AlGa2N3 in Cmc2_1, neutral N vacancy (V_N), N-rich / r2SCAN / formation energy E_f: 4.8 eV
SrSb2O4 in C2/m / r²SCAN+rVV10 / atomic volume: 18 Å^3/atom
Ta3C2 in R-3m / r2SCAN / ρ: 14.81 g/cm3 / cohesive energy Ec: 8.53 eV/atom / density of states at the Fermi energy: 0.245 per eV per atom
Mg3NiO4 in Pm-3m / r²SCAN+U / formation energy of a surface O vacancy: 5.70 eV
Na2O7Si2Zn2 in Ama2 / r²SCAN+U, scaled to measurement / r2SCAN+U-derived photon energy of Mn(II) emission: 2.37 eV
Hf2RbSe6 in Immm, (013) facet / r2SCAN / work function Φ: 4.3 eV
O6PdSrTe in P312 / r2SCAN / atomic volume: 14 Å^3/atom
C2FeMgO6 in R-3 / r²SCAN+U (on a learned potential's structures, which DFT didn't relax again where its forces were small, with any size correction from that potential's own relaxations) / migration energy Em of Cu_i along the easiest route: 0.72 eV
MgZn11Mo12O48 in C2 / r²SCANh / atomic volume: 11 Å^3/atom
BeGe2HgP4 in I-4, (103) facet / r2SCAN (remark: may be polar) / E_surf: 0.8 J m⁻²
marcasite FeS2 in Pnnm / r2SCAN / theoretical band gap Eg: 1.3 eV
chalcopyrite CaGeN2, (110) facet / r2SCAN / E_surf: 1.5 J m⁻²